- Mg3BN3 (P4/mmm): r2SCAN high-frequency dielectric constant 4.65, ionic dielectric constant 8.57, real part of the refractive index 2.16, birefringence δ 0.196, reflectivity below the band gap 0.134, electronic polarizability 9.77 Å³ per formula unit
- HfZr2Pt4Sb4 (I-42m): r2SCAN high-frequency dielectric constant 15.7, ionic dielectric constant 2.66, real part of the refractive index 3.96, birefringence δ 0.058, reflectivity below the band gap 0.357, electronic polarizability 50.4 Å³ per formula unit
- KCrP2S7 (C2): r2SCAN and HSE06 high-frequency dielectric constant 4.63, ionic dielectric constant 4.99, real part of the refractive index 2.15, birefringence δ 0.432, reflectivity below the band gap 0.134, electronic polarizability 34.6 Å³ per formula unit
- trigonal Mo2S2Se4W (P3m1): r2SCAN and r2SCAN+rVV10 high-frequency dielectric constant 11.6, ionic dielectric constant 0.21, real part of the refractive index 3.40, birefringence δ 1.497, reflectivity below the band gap 0.298, electronic polarizability 34.1 Å³ per formula unit
- Ba(BF4)2 (R-3m): HSE06 high-frequency dielectric constant 1.96, real part of the refractive index 1.40, birefringence δ 0.015, reflectivity below the band gap 0.028, electronic polarizability 8.10 Å³ per formula unit
- BaPTe3 (P21/c): r2SCAN and r2SCAN+rVV10 high-frequency dielectric constant 8.36, ionic dielectric constant 3.30, real part of the refractive index 2.89, birefringence δ 0.123, reflectivity below the band gap 0.236, electronic polarizability 29.7 Å³ per formula unit
- orthorhombic Ga2GeS4 (Cccm): r2SCAN (remark: has imaginary modes) high-frequency dielectric constant 8.66, real part of the refractive index 2.94, birefringence δ 0.137, reflectivity below the band gap 0.243, electronic polarizability 25.3 Å³ per formula unit, frequency of the highest polar LO mode 383 cm-1
- RhTe6I3 (R-3c): r2SCAN and r2SCAN+rVV10 high-frequency dielectric constant 12.3, ionic dielectric constant 11.3, real part of the refractive index 3.51, birefringence δ 0.954, reflectivity below the band gap 0.310, electronic polarizability 64.8 Å³ per formula unit
- orthorhombic GaS3Sb (Pnma): HSE06 high-frequency dielectric constant 7.67, real part of the refractive index 2.77, birefringence δ 0.580, reflectivity below the band gap 0.220, electronic polarizability 18.7 Å³ per formula unit
- orthorhombic FeNbO8Sr4 (Cmmm): r2SCAN+U and HSE06 high-frequency dielectric constant 4.09, ionic dielectric constant 24.4, real part of the refractive index 2.02, birefringence δ 0.003, reflectivity below the band gap 0.115, electronic polarizability 24.0 Å³ per formula unit
- orthorhombic BMn3O5 (Pbam): r2SCAN+U and HSE06 high-frequency dielectric constant 4.88, ionic dielectric constant 7.79, real part of the refractive index 2.21, birefringence δ 0.404, reflectivity below the band gap 0.142, electronic polarizability 12.5 Å³ per formula unit
- mullite-type Bi2Fe4O9: r2SCAN+U and PBEsol+U high-frequency dielectric constant 6.37, ionic dielectric constant 11.5, real part of the refractive index 2.52, birefringence δ 0.114, reflectivity below the band gap 0.187, electronic polarizability 31.4 Å³ per formula unit
- triclinic potassium dimolybdate (P-1): HSE06 high-frequency dielectric constant 3.04, real part of the refractive index 1.74, birefringence δ 0.198, reflectivity below the band gap 0.073, electronic polarizability 17.0 Å³ per formula unit
- monoclinic O7Sb2Te2 (C2/m): HSE06 high-frequency dielectric constant 4.55, real part of the refractive index 2.13, birefringence δ 0.363, reflectivity below the band gap 0.131, electronic polarizability 22.6 Å³ per formula unit
- paramontroseite vanadium dioxide: r2SCAN+U and HSE06 high-frequency dielectric constant 5.82, ionic dielectric constant 37.0, real part of the refractive index 2.41, birefringence δ 0.534, reflectivity below the band gap 0.171, electronic polarizability 4.74 Å³ per formula unit; vs expt.: VO2 (P21/c): electronic permittivity 9.7, refractive index 2.51 (at 630 nm)
- orthorhombic zirconium titanate (P21212): HSE06 high-frequency dielectric constant 5.12, real part of the refractive index 2.26, birefringence δ 0.116, reflectivity below the band gap 0.150, electronic polarizability 9.42 Å³ per formula unit; vs expt.: ZrTiO4 (Pbcn): refractive index 2.2 (film, at 500 nm)
- monoclinic CdMoO6P (P21/c): r2SCAN+U and HSE06 high-frequency dielectric constant 3.50, ionic dielectric constant 6.52, real part of the refractive index 1.87, birefringence δ 0.050, reflectivity below the band gap 0.092, electronic polarizability 12.6 Å³ per formula unit
- tetragonal Ba4SrTe5 (I4/mmm): r2SCAN and r2SCAN+rVV10 high-frequency dielectric constant 5.38, ionic dielectric constant 5.85, real part of the refractive index 2.32, birefringence δ 0.001, reflectivity below the band gap 0.158, electronic polarizability 59.6 Å³ per formula unit
- KIn(TeO3)2 (Pnma): HSE06 high-frequency dielectric constant 3.46, real part of the refractive index 1.86, birefringence δ 0.082, reflectivity below the band gap 0.090, electronic polarizability 17.5 Å³ per formula unit
- TiVO4 (Cm): HSE06 high-frequency dielectric constant 5.42, real part of the refractive index 2.33, birefringence δ 0.274, reflectivity below the band gap 0.159, electronic polarizability 9.64 Å³ per formula unit
- trigonal BiO6SbSn (P-31c): r2SCAN high-frequency dielectric constant 4.67, ionic dielectric constant 19.1, real part of the refractive index 2.16, birefringence δ 0.032, reflectivity below the band gap 0.135, electronic polarizability 16.2 Å³ per formula unit
- triclinic FeO14P4V (P1): r2SCAN+U and HSE06 high-frequency dielectric constant 3.52, ionic dielectric constant 9.58, real part of the refractive index 1.88, birefringence δ 0.172, reflectivity below the band gap 0.093, electronic polarizability 27.9 Å³ per formula unit
- orthorhombic BCa2HN2 (Pnma): HSE06 high-frequency dielectric constant 3.75, real part of the refractive index 1.94, birefringence δ 0.160, reflectivity below the band gap 0.102, electronic polarizability 9.50 Å³ per formula unit
- orthorhombic CuLuSe3Sr (Cmcm): HSE06 high-frequency dielectric constant 6.36, real part of the refractive index 2.52, birefringence δ 0.145, reflectivity below the band gap 0.187, electronic polarizability 21.8 Å³ per formula unit